First-principles data

When an N atom (in C4H11NSi; bonded to 2 C and Si; accepting an H bond from O) of the adsorbed product of the step O-SiMe2(NMe2)* + H → O-SiMe2(NMeCH2)* + H2 (earlier: SiMe2(NMe2)2 binds at O-H and loses NMe2 as HNMe2) on low-cristobalite SiO2 (101) facet terminated by single silanols at 4.9/nm² (coverage 0.61 per nm²) is calculated with r²SCAN+rVV10 (remark: the product may have lower forms), the shortest N–C bond length is 1.40 angstrom, the max. N-C bond distance is 1.47 angstrom, the d(N–Si) is 1.77 angstrom, the H···acceptor distance of the hydrogen bond accepted from O is 1.78 angstrom and the z coordinate relative to the highest non-hydrogen atom of the slab without adsorbate is 1.8 angstrom.
We ran r²SCAN+rVV10 on an N atom (in C4H15HfN4; bonded to 2 C and Hf; one of 2 alike) of the adsorbed product of the step N-Hf(NMe2)3* + N2H4 → N-Hf(NMe2)2(NHNH2)* + HNMe2 (earlier: Hf(NMe2)4 binds at N-H and loses NMe2 as HNMe2) on β-Si3N4 (0001) with surface densities of 6.0 nm⁻² for NH2 and 6.0 nm⁻² for NH (coverage 0.67 per nm²) (remark: the product may have lower forms) and found that its shortest N–C bond length is 1.44 angstrom, its max. N-C bond distance is 1.45 angstrom, its d(N–Hf) is 2.06 angstrom and its z coordinate relative to the highest non-hydrogen atom of the slab without adsorbate is 3.0 angstrom.
When an N atom (bonded to 2 C and Zr; one of 2 alike) of intact adsorbed Zr(NMe2)4 on hydroxylated monoclinic HfO2(-111) surface (2.3 terminal OH/nm², 2.3 bridging OH/nm²) (coverage 0.76 per nm²) is calculated with r²SCAN+rVV10 (remark: at best metastable, as a reacted form is lower), the shortest N–C bond length is 1.44 angstrom, the max. N-C bond distance is 1.45 angstrom, the d(N–Zr) is 2.07 angstrom and the z coordinate relative to the highest non-hydrogen atom of the slab without adsorbate is 3.1 angstrom.
When an N atom (in C6H18N3Sn; bonded to 2 C and Sn) of reacted Sn(NMe2)4 (split into C6H18N3Sn (on Rh) and C2H6N (on Rh)) on adsorbate-free Rh(111) (coverage 1.01 per nm²) is calculated with r²SCAN+rVV10 (remark: other products may be lower), the shortest N–C bond length is 1.44 angstrom, the max. N-C bond distance is 1.45 angstrom, the d(N–Sn) is 2.07 angstrom and the z coordinate relative to the highest non-hydrogen atom of the slab without adsorbate is 4.3 angstrom.
We ran r²SCAN+rVV10 on an N atom (in C6H18HfN3; bonded to 2 C and Hf) of the adsorbed product of the step Hf(NMe2)4 → Hf(NMe2)3* + NMe2* on bare, unpassivated (10-10) GaN (coverage 1.01 per nm²) (remark: the product may have lower forms) and found that its shortest N–C bond length is 1.44 angstrom, its max. N-C bond distance is 1.45 angstrom, its d(N–Hf) is 2.07 angstrom and its z coordinate relative to the highest non-hydrogen atom of the slab without adsorbate is 3.6 angstrom.
When an N atom (bonded to 2 C and Hf) of intact adsorbed Hf(NEtMe)4 on pristine α-Al2O3(0001) (coverage 0.73 per nm²) is calculated with r²SCAN+rVV10, the shortest N–C bond length is 1.45 angstrom, the max. N-C bond distance is 1.46 angstrom, the d(N–Hf) is 2.11 angstrom and the z coordinate relative to the highest non-hydrogen atom of the slab without adsorbate is 4.0 angstrom.
When an N atom (bonded to 2 C and Sn) of intact adsorbed Sn(NMe2)4 on bare a-InGaZnO4 surface (coverage 0.86 per nm²) is calculated with r²SCAN+rVV10 (remark: one small patch, and a learned potential made the glass), the shortest N–C bond length is 1.44 angstrom, the max. N-C bond distance is 1.45 angstrom, the d(N–Sn) is 2.07 angstrom and the z coordinate relative to the highest non-hydrogen atom of the slab without adsorbate is 2.5 angstrom.
When an N atom (bonded to 2 C and Si, and to Si of the surface; one of 2 alike) of intact adsorbed SiH2(NEt2)2 on adsorbate-free CoSi2(111) cut to expose an intact Si-Co-Si sandwich layer (coverage 0.91 per nm²) is calculated with r²SCAN+rVV10 (remark: partly dissociated, with a bond stretched by over 18%; at best metastable, as a reacted form is lower), the shortest N–C bond length is 1.48 angstrom, the max. N-C bond distance is 1.49 angstrom, the d(N–Si) is 2.07 angstrom, the length of the N-Si bond to the substrate is 1.87 angstrom and the z coordinate relative to the highest non-hydrogen atom of the slab without adsorbate is 2.0 angstrom.
When an N atom (bonded to 2 C and Ta; one of 2 alike) of intact adsorbed Ta(NMe2)5 on bare Mo(110) (coverage 0.89 per nm²) is calculated with r²SCAN+rVV10 (remark: partly dissociated, with a bond stretched by over 18%; at best metastable, as a reacted form is lower), the shortest N–C bond length is 1.44 angstrom, the max. N-C bond distance is 1.45 angstrom, the d(N–Ta) is 2.05 angstrom and the z coordinate relative to the highest non-hydrogen atom of the slab without adsorbate is 4.5 angstrom.
When an N atom (in C9H24HfN3; bonded to 2 C and Hf, and to Ge of the surface; one of 2 alike) of the adsorbed product of the step Hf(NEtMe)4 → Hf(NEtMe)3* + NEtMe* on Ge(100)-p(2×2) (clean, buckled dimers) (coverage 0.78 per nm²) is calculated with r²SCAN+rVV10 (remark: the product may have lower forms), the shortest N–C bond length is 1.48 angstrom, the max. N-C bond distance is 1.49 angstrom, the d(N–Hf) is 2.31 angstrom, the length of the N-Ge bond to the substrate is 2.02 angstrom and the z coordinate relative to the highest non-hydrogen atom of the slab without adsorbate is 1.3 angstrom.
When an N atom (bonded to 2 C) of intact adsorbed 1,2,4-triazole on bare Cu(111) (coverage 1.14 per nm²) is calculated with r²SCAN+rVV10, the shortest N–C bond length is 1.32 angstrom, the max. N-C bond distance is 1.35 angstrom and the z coordinate relative to the highest non-hydrogen atom of the slab without adsorbate is 4.4 angstrom.
When an N atom (in C9H17HfN2; bonded to 2 C and Hf; one of 2 alike) of the adsorbed product of the step Si-H* + HfCp(NMe2)3 → Si-Hf(C5H5)(NMe2)2* + HNMe2 on 2×1-reconstructed Si(100) slab with both atoms of every dimer singly H-terminated (coverage 0.85 per nm²) is calculated with r²SCAN+rVV10 (remark: the product may have lower forms), the shortest N–C bond length is 1.44 angstrom, the max. N-C bond distance is 1.45 angstrom, the d(N–Hf) is 2.02 angstrom and the z coordinate relative to the highest non-hydrogen atom of the slab without adsorbate is 3.1 angstrom.
When an N atom (bonded to 2 C, and to Ru of the surface) of intact adsorbed imidazole on Ru(0001), with a quarter layer of O in hcp hollows (2×2) (coverage 0.99 per nm²) is calculated with r²SCAN+rVV10, the shortest N–C bond length is 1.33 angstrom, the max. N-C bond distance is 1.38 angstrom, the length of the N-Ru bond to the substrate is 2.17 angstrom and the z coordinate relative to the highest non-hydrogen atom of the slab without adsorbate is 1.0 angstrom.
When an N atom (bonded to 2 C and Sn; one of 2 alike) of intact adsorbed Sn(NMe2)4 on bare, unpassivated (110) RuAl (coverage 1.00 per nm²) is calculated with r²SCAN+rVV10 (remark: partly dissociated, with a bond stretched by over 18%; at best metastable, as a reacted form is lower), the shortest N–C bond length is 1.44 angstrom, the max. N-C bond distance is 1.45 angstrom, the d(N–Sn) is 2.06 angstrom and the z coordinate relative to the highest non-hydrogen atom of the slab without adsorbate is 3.6 angstrom.